NaGaW2O8 (P-3m1) | MS0 | median energy of optical excitations: 8.463 eV
magnesium molybdenum nitride MgMoN2 (P63/mmc), shear strain of +1.5% between the [11-20] and [0001] directions | r²SCAN | median energy of optical excitations: 4.874 eV | strain energy per atom: 1.263 meV atom⁻¹ | shear stress: 2.749 GPa
barium mercury molybdenum oxide Ba2HgMoO6 (Fm-3m) | GGA-PBEsol (remark: doubtful: two programs disagree under PBEsol) | median energy of optical excitations: 5.904 eV
KNiO6I (P312), +1.2% uniaxial strain along [0001] | r²SCAN | median energy of optical excitations: 4.028 eV | strain energy per atom: 0.151 meV atom⁻¹ | uniaxial stress σ (positive in tension): 0.648 GPa
TiGeO4 (I-4m2) | GGA-PBEsol | median energy of optical excitations: 6.787 eV | energy per atom referenced to the C2/m-ordered phase with 25% unlike pairs: 1.713 meV atom⁻¹
4H-tin disulfide, +2% axial strain along [11-20] at fixed cross-section | LDA | median energy of optical excitations: 5.019 eV
Ag3AsK3Sb (R3m), P = 1.5 GPa | GGA-PBEsol | median energy of optical excitations: 2.693 eV
calcium cadmium zinc selenide Ca2CdZnSe4 (Fmm2) | r²SCAN | median energy of optical excitations: 5.622 eV
Ag2CaS4Si (Pmn21), (001) plane strained biaxially by -1.5% | r²SCAN | median energy of optical excitations: 6.338 eV | strain energy per atom: 2.272 meV atom⁻¹ | average in-plane stress (σ_xx + σ_yy)/2 (tensile > 0): -1.003 GPa
CCuNSe (P63mc) | SCAN+rVV10 | median energy of optical excitations: 5.417 eV
tungsten trioxide (WO3) (P6322), keeping the TeO3 lattice | r²SCAN | median energy of optical excitations: 4.660 eV
lithium silver lutetium telluride Li3AgLu4Te8 (P-3m1) | r²SCAN | median energy of optical excitations: 4.514 eV